HfZrO4 (Pc), S on O's site, on the O site with 2 Hf + 2 Zr neighbours at a mean 2.19 Å, net spin 0 μB at charge +4 and 1 μB at charge +3, in a metastable form at charge +3 / HISS (remark: it has rearranged away from the named sites; one charge is never the lowest (negative U); one vibration describes it poorly; an unsure charge correction; such values missed their lab check) / electron–phonon coupling strength (Huang–Rhys factor) in charge state +4, from the geometry of charge state +3 74 / 1D effective phonon energy ħΩ, charge +4, +4/+3 CCD 42 meV / electron–phonon coupling strength (Huang–Rhys factor) in charge state +3, from the geometry of charge state +4 63 / 1D effective phonon energy ħΩ, charge +3, +4/+3 CCD 32 meV
InGaZnO4 (IGZO) (#10), N-Sn pair (N_O–Sn_In), with its cations ordered, on the In site with 6 O neighbours at a mean 2.19 Å and the O site with 1 Ga + 3 In neighbours at a mean 2.15 Å, net spin 1 μB at charge +3 and 2 μB at charge +2, in a metastable form at charge +2 / HSE06 (remark: it has rearranged away from the named sites; one charge is never the lowest (negative U); the pair isn't bound at some charges; one vibration describes it poorly; such values missed their lab check) / electron–phonon coupling strength (Huang–Rhys factor) in charge state +3, from the geometry of charge state +2 54 / 1D effective phonon energy ħΩ, charge +3, +3/+2 CCD 22 meV / 1D effective phonon energy ħΩ, charge +2, +3/+2 CCD 18 meV / emission FWHM at 0 K for hole capture in charge state +2 0.40 eV
alpha-quartz SiO2 (P3221), F on O's site next to Sn on Si's site, net spin 1 μB at charge 0 and 0 μB at charge -1, in a metastable form at charge 0 / HISS (remark: it has rearranged away from the named sites; one vibration describes it poorly; such values missed their lab check) / electron–phonon coupling strength (Huang–Rhys factor) in charge state 0, from the geometry of charge state -1 63 / 1D effective phonon energy ħΩ, charge 0, 0/-1 CCD 19 meV / electron–phonon coupling strength (Huang–Rhys factor) in charge state -1, from the geometry of charge state 0 69 / 1D effective phonon energy ħΩ, charge -1, 0/-1 CCD 20 meV / emission linewidth at 0 K for electron capture by the 0 charge state 0.58 eV / emission FWHM at 0 K for hole capture in charge state -1 0.55 eV
diamond cubic silicon, B-C pair (B_Si–C_i), net spin 0 μB at charge +1 and 1 μB at charge 0 / DD-r²SCAN (remark: one vibration describes it poorly; such values missed their lab check) / electron–phonon coupling strength (Huang–Rhys factor) in charge state +1, from the geometry of charge state 0 1.7 / 1D effective phonon energy ħΩ, charge +1, +1/0 CCD 46 meV / electron–phonon coupling strength (Huang–Rhys factor) in charge state 0, from the geometry of charge state +1 21 / 1D effective phonon energy ħΩ, charge 0, +1/0 CCD 47 meV
α-aluminum oxide, C-H pair (C_O–H_i), net spin 0 μB at charge +3 and 1 μB at charge +2, in a metastable form at charge +2 / r2SCAN (remark: it has rearranged away from the named sites; one charge is never the lowest (negative U); one vibration describes it poorly; such values missed their lab check) / electron–phonon coupling strength (Huang–Rhys factor) in charge state +3, from the geometry of charge state +2 30 / 1D effective phonon energy ħΩ, charge +3, +3/+2 CCD 83 meV / electron–phonon coupling strength (Huang–Rhys factor) in charge state +2, from the geometry of charge state +3 69 / 1D effective phonon energy ħΩ, charge +2, +3/+2 CCD 57 meV / emission linewidth at 0 K for electron capture by the +3 charge state 0.67 eV
ZnTe (F-43m), vacancy of Zn, net spin 0 μB at charge 0 and 1 μB at charge -1 / DD-r²SCAN (remark: the spin is unsure; one vibration describes it poorly; from an extrapolated curve; such values missed their lab check) / electron–phonon coupling strength (Huang–Rhys factor) in charge state 0, from the geometry of charge state -1 56
hexagonal boron nitride, B monovacancy, net spin 2 μB at charge -1 and 1 μB at charge -2 / r2SCAN (remark: one vibration describes it poorly; such values missed their lab check) / electron–phonon coupling strength (Huang–Rhys factor) in charge state -1, from the geometry of charge state -2 44 / 1D effective phonon energy ħΩ, charge -1, -1/-2 CCD 28 meV / electron–phonon coupling strength (Huang–Rhys factor) in charge state -2, from the geometry of charge state -1 8.9 / 1D effective phonon energy ħΩ, charge -2, -1/-2 CCD 79 meV / emission FWHM at 0 K for hole capture in charge state -2 0.38 eV
cubic Y2O3 (Ia-3), Zn on Y's site, on the Y site with 6 O neighbours at a mean 2.28 Å, net spin 0 μB at charge -1 and 1 μB at charge -2 / DD-r²SCAN (remark: it has rearranged away from the named sites; one charge is never the lowest (negative U); one vibration describes it poorly; such values missed their lab check) / electron–phonon coupling strength (Huang–Rhys factor) in charge state -1, from the geometry of charge state -2 81 / 1D effective phonon energy ħΩ, charge -1, -1/-2 CCD 20 meV / 1D effective phonon energy ħΩ, charge -2, -1/-2 CCD 20 meV
wurtzite zinc(II) oxide (#186), Cu-vacancy pair (Cu_Zn–V_O), net spin 0 μB at charge +1 and 1 μB at charge 0 / DD-r²SCAN (remark: a lower electronic state was found; one charge is never the lowest (negative U); one vibration describes it poorly; such values missed their lab check) / electron–phonon coupling strength (Huang–Rhys factor) in charge state +1, from the geometry of charge state 0 180 / 1D effective phonon energy ħΩ, charge +1, +1/0 CCD 13 meV / 1D effective phonon energy ħΩ, charge 0, +1/0 CCD 20 meV
beta-gallium(III) oxide, substitutional Re impurity at the Ga site, on the Ga site with 4 O neighbours at a mean 1.84 Å, net spin 0 μB at charge +4 and 1 μB at charge +3, in a metastable form at charge +3 / HSE06 (remark: one vibration describes it poorly; such values missed their lab check) / electron–phonon coupling strength (Huang–Rhys factor) in charge state +4, from the geometry of charge state +3 51 / 1D effective phonon energy ħΩ, charge +4, +4/+3 CCD 21 meV / electron–phonon coupling strength (Huang–Rhys factor) in charge state +3, from the geometry of charge state +4 86 / 1D effective phonon energy ħΩ, charge +3, +4/+3 CCD 16 meV / emission linewidth at 0 K for electron capture by the +4 charge state 0.40 eV
wurtzite aluminum nitride, substitutional As impurity at the N site, net spin 1 μB at charge +3 and 2 μB at charge +2 / DD-r²SCAN (remark: the spin is unsure; one vibration describes it poorly; such values missed their lab check) / electron–phonon coupling strength (Huang–Rhys factor) in charge state +3, from the geometry of charge state +2 23 / 1D effective phonon energy ħΩ, charge +3, +3/+2 CCD 42 meV / electron–phonon coupling strength (Huang–Rhys factor) in charge state +2, from the geometry of charge state +3 57 / 1D effective phonon energy ħΩ, charge +2, +3/+2 CCD 47 meV / emission linewidth at 0 K for electron capture by the +3 charge state 0.54 eV
zincblende gallium(III) phosphide (#216), P monovacancy, net spin 1 μB at charge 0 and 0 μB at charge -1 / HISS (remark: one charge is never the lowest (negative U); one vibration describes it poorly; such values missed their lab check) / electron–phonon coupling strength (Huang–Rhys factor) in charge state 0, from the geometry of charge state -1 61 / 1D effective phonon energy ħΩ, charge 0, 0/-1 CCD 11 meV / electron–phonon coupling strength (Huang–Rhys factor) in charge state -1, from the geometry of charge state 0 52 / 1D effective phonon energy ħΩ, charge -1, 0/-1 CCD 16 meV / emission linewidth at 0 K for electron capture by the 0 charge state 0.15 eV / emission FWHM at 0 K for hole capture in charge state -1 0.16 eV
sinoite (disilicon dinitride oxide), substitutional F impurity at the O site, net spin 0 μB at charge +1 and 1 μB at charge 0 / DD-r²SCAN (remark: one charge is never the lowest (negative U); one vibration describes it poorly; from an extrapolated curve; such values missed their lab check) / electron–phonon coupling strength (Huang–Rhys factor) in charge state 0, from the geometry of charge state +1 78
4H-silicon carbide, P-H pair (P_C–H_i), on the quasi-cubic site of C, net spin 0 μB at charge +2 and 1 μB at charge +1, in a metastable form at charge +1 / HSE06 (remark: one charge is never the lowest (negative U); it has rearranged away from the named sites; the pair isn't bound at some charges; one vibration describes it poorly; such values missed their lab check) / electron–phonon coupling strength (Huang–Rhys factor) in charge state +2, from the geometry of charge state +1 7.9 / 1D effective phonon energy ħΩ, charge +2, +2/+1 CCD 49 meV / 1D effective phonon energy ħΩ, charge +1, +2/+1 CCD 55 meV / emission FWHM at 0 K for hole capture in charge state +1 0.31 eV
cubic zinc(II) selenide, Se monovacancy, net spin 0 μB at charge +2 and 1 μB at charge +1 / HSE06 (remark: one charge is never the lowest (negative U); one vibration describes it poorly; from an extrapolated curve; such values missed their lab check) / electron–phonon coupling strength (Huang–Rhys factor) in charge state +1, from the geometry of charge state +2 67
zincblende gallium(III) arsenide, N-H pair (N_As–H_i), net spin 1 μB at charge 0 and 0 μB at charge -1, in a metastable form at charge 0 / HISS (remark: one vibration describes it poorly; from an extrapolated curve; such values missed their lab check) / electron–phonon coupling strength (Huang–Rhys factor) in charge state 0, from the geometry of charge state -1 64
tetragonal SrTiO3 (I4/mcm), Au on Ti's site, net spin 1 μB at charge -2 and 0 μB at charge -3 / HISS (remark: one charge is never the lowest (negative U); one vibration describes it poorly; depends on the cell's size; may include a distortion of the host itself; such values missed their lab check) / electron–phonon coupling strength (Huang–Rhys factor) in charge state -2, from the geometry of charge state -3 90 / 1D effective phonon energy ħΩ, charge -2, -2/-3 CCD 17 meV / electron–phonon coupling strength (Huang–Rhys factor) in charge state -3, from the geometry of charge state -2 92 / 1D effective phonon energy ħΩ, charge -3, -2/-3 CCD 19 meV / emission FWHM at 0 K for hole capture in charge state -3 0.43 eV
cuprite (copper(I) oxide), substitutional Cl impurity at the O site, net spin 0 μB at charge +1 and 1 μB at charge 0 / DD-r²SCAN (remark: it has rearranged away from the named sites; one charge is never the lowest (negative U); one vibration describes it poorly; such values missed their lab check) / electron–phonon coupling strength (Huang–Rhys factor) in charge state +1, from the geometry of charge state 0 58 / 1D effective phonon energy ħΩ, charge +1, +1/0 CCD 14 meV / 1D effective phonon energy ħΩ, charge 0, +1/0 CCD 17 meV / emission FWHM at 0 K for hole capture in charge state 0 0.15 eV
m-hafnia, H-O pair (H_i–O_i), net spin 1 μB at charge -2 and 0 μB at charge -3, in a metastable form at charge -3 / HISS (remark: one charge is never the lowest (negative U); the pair isn't bound at some charges; one vibration describes it poorly; such values missed their lab check) / electron–phonon coupling strength (Huang–Rhys factor) in charge state -2, from the geometry of charge state -3 49 / 1D effective phonon energy ħΩ, charge -2, -2/-3 CCD 58 meV / 1D effective phonon energy ħΩ, charge -3, -2/-3 CCD 37 meV
HfSiO4 (hafnium orthosilicate) (#141), substitutional F impurity at the O site, net spin 0 μB at charge +1 and 1 μB at charge 0 / HSE06 (remark: one charge is never the lowest (negative U); one vibration describes it poorly; from an extrapolated curve; such values missed their lab check) / electron–phonon coupling strength (Huang–Rhys factor) in charge state 0, from the geometry of charge state +1 56
wurtzite beryllia (#186), O monovacancy, net spin 0 μB at charge -2 and 1 μB at charge -3 / DD-r²SCAN (remark: a lower electronic state was found; one charge is never the lowest (negative U); one vibration describes it poorly; such values missed their lab check) / electron–phonon coupling strength (Huang–Rhys factor) in charge state -2, from the geometry of charge state -3 28 / 1D effective phonon energy ħΩ, charge -2, -2/-3 CCD 77 meV / electron–phonon coupling strength (Huang–Rhys factor) in charge state -3, from the geometry of charge state -2 25 / 1D effective phonon energy ħΩ, charge -3, -2/-3 CCD 52 meV / emission FWHM at 0 K for hole capture in charge state -3 0.72 eV
zincblende cadmium telluride (#216), Cd monovacancy, net spin 0 μB at charge 0 and 1 μB at charge -1 / HISS (remark: one charge is never the lowest (negative U); one vibration describes it poorly; from an extrapolated curve; such values missed their lab check) / electron–phonon coupling strength (Huang–Rhys factor) in charge state 0, from the geometry of charge state -1 74
alpha-quartz GeO2 (P3121), F on O's site, net spin 1 μB at charge 0 and 0 μB at charge -1, in a metastable form at charge 0 / HISS (remark: one charge is never the lowest (negative U); it has rearranged away from the named sites; one vibration describes it poorly; such values missed their lab check) / electron–phonon coupling strength (Huang–Rhys factor) in charge state 0, from the geometry of charge state -1 140 / 1D effective phonon energy ħΩ, charge 0, 0/-1 CCD 17 meV / electron–phonon coupling strength (Huang–Rhys factor) in charge state -1, from the geometry of charge state 0 90 / 1D effective phonon energy ħΩ, charge -1, 0/-1 CCD 26 meV / emission FWHM at 0 K for hole capture in charge state -1 0.50 eV